DFT results

compound & system & functional & remark & result \\
\hline
amorphous SiO2 with 4.1 OH/nm² & reaction O-H* + MoCl5 → O-MoCl4* + HCl at a full inhibitor layer of butyltrihydroxysilane (bound by Si(nBu)(OH)3 + H* → SiC4H11O2* + H2O; 2.8 per nm²), 1.45 nm² surface unit cell, gas-phase pressure of 10 Pa & transition-state theory on r2SCAN+rVV10 & not checked against measurements; one patch of a glass that a learned potential made; the slab has a lower form; with estimated vibrations & log10 of the net rate per site in s⁻¹ at 250 °C, for this reaction in the absence of competing ones -6.4; log10 of the net rate per site in s⁻¹ at 400 °C, for this reaction in the absence of competing ones -5.1; log10 of the net rate per site in s⁻¹ at 550 °C, for this reaction in the absence of competing ones -4.3 \\
amorphous HfO2 with 6.7 OH per nm² & reaction O-H* + HfCp2Cl2 → O-Hf(C5H5)Cl2* + CpH (HfCp2Cl2 = dichlorobis(cyclopentadienyl)hafnium) at a full inhibitor layer of acetic acid (bound by AcOH + OH* → C2H3O2* + H2O; 6.7 per nm²), less one molecule per cell,, 1.19 nm² cell, gas at 10 Pa & transition-state theory on rev-vdW-DF2//r2SCAN+rVV10 & not checked against measurements; a surface atom is drawn up, over an unknown barrier; from a constrained structure, not a true saddle; one patch of a glass that a learned potential made; the true top may be higher; with estimated vibrations & log10 of the net rate per site in s⁻¹ at 150 °C, for this reaction in the absence of competing ones -14.5; log10 of the net rate per site in s⁻¹ at 250 °C, for this reaction in the absence of competing ones -12.1; log10 of the net rate per site in s⁻¹ at 350 °C, for this reaction in the absence of competing ones -10.5 \\